First-principles data

intermetallic BaMgAl2Ga [F222, no. 22]
functional: optB88-vdW
remark: doubtful: it includes the strain energy of another functional's geometry
excess enthalpy over a mechanical mixture of I-4m2 BaMgGa3 and I-4m2 BaMgAl3: 28.09 meV atom⁻¹